DFT results

With WC, we obtain for a two-dimensional (2D) nanosheet of BiSbSeTe₂ a calculated smallest direct gap of 1.038 eV. Calculations on a two-dimensional (2D) nanosheet of BiScSe₂Te (untwisted bilayer, Te over deeper-lying Se) with PBE+D3(BJ) (remark: doubtful: the gap is so narrow that the bands may be crossed or inverted) yield a calculated smallest direct gap of 0.267 eV. With HSE06@PBE, we obtain for a sheet of Bi2SeTe2 (two layers, turned 180°, Te over Se) a calculated smallest direct gap of 1.149 eV. Calculations on a sheet of WS2 (two layers, turned 180°, S over a hollow) with DFT (PBEsol) yield a calculated smallest direct gap of 1.907 eV. With DFT (LDA), we obtain for a sheet of AsSbSe2Te (two layers, turned 180°, Se over As) a calculated smallest direct gap of 0.524 eV. With HSEsol, we obtain for a sheet of MoTe2 (two layers, turned 180°, Te over a hollow) a calculated smallest direct gap of 1.606 eV. With hybrid DFT (HSE06), we obtain for a two-dimensional (2D) nanosheet of GaInSe₂ (bilayer, 0° twist, Se at the hollow site) a calculated smallest direct gap of 1.848 eV. Calculations on a two-dimensional (2D) nanosheet of Ga₂TeSe with HSE06@PBE yield a calculated smallest direct gap of 1.961 eV.